{"compound": "P on Si's site near the interface of SiO2 on Si(001)", "system": "7.8 Å into the Si from interface 1", "method": "HSE06", "remark": "one site in one model; shallow levels aren't counted", "charge state stable for all Fermi levels in the Si band gap [e]": 1}